Calculated properties

[DD-RSH-CAM] Al3N4Y (Cm, #8), N-site As, atomically ordered alloy, substitution at the 2a Wyckoff site, 4 neighbouring Al atoms, average site–Al distance 2.02 Å: nearest-neighbour As–Al distance, charge state 0 = 2.43 Å, displacement of As from the lattice site in charge state 0 = 0.18 Å
[DD-RSH-CAM] rhombohedral AlF3, interstitial As atom (remark: the guest may have taken a host atom's site; this charge state isn't settled): nearest-neighbour As–Al distance, charge state -2 = 2.28 Å
[hybrid DFT (HSE06)] YAG (Al5O12Y3) (Ia-3d, #230), interstitial As atom (remark: the guest may have taken a host atom's site; this charge state isn't settled): nearest-neighbour As–Al distance, charge state -3 = 2.27 Å